{"compound": "SrMg2MnSe4", "space_group": "No. 63", "method": "DFT-r2SCAN", "remark": "elastically unstable", "density ρ [g/cm³]": 4.45}